Calculated properties

Within GGA-PBEsol, As1 Ca1 Cd1 I1 (space group P-6m2) is found to have a formation energy of -0.62 eV/atom.
In1 O3 W1 (space group Pm-3m) (started as Pm-3m) was studied in LAK (remark: doubtful: it includes the strain energy of another functional's geometry), where its formation energy equals -1.71 eV/atom.
Al2 Bi1 Ni4 Sb1 (space group Pm) was studied in GGA-PBE (remark: doubtful: it includes the strain energy of another functional's geometry), where its formation energy equals -0.19 eV/atom.
Ag1 In1 (space group Pm-3m) was studied in PET-OMat-S (machine-learned potential), where its formation energy equals 0.04 eV/atom.
Within GGA-PBEsol, Ca1 Mg14 Nb1 (space group P-6m2) is found to have a formation energy of 0.10 eV/atom.
Within GGA-PBEsol, Li3SbO4 (space group I4/mmm) is found to have a formation energy of -1.85 eV/atom.
Within GGA-PBE, P2 Sc1 Ta1 (space group P63/mmc) (remark: doubtful: it includes the strain energy of another functional's geometry) is found to have a formation energy of -1.12 eV/atom.
Within MS2, C4 Hf1 Nb2 Ta1 (space group Cmmm) (remark: doubtful: it includes the strain energy of another functional's geometry) is found to have a formation energy of -0.71 eV/atom.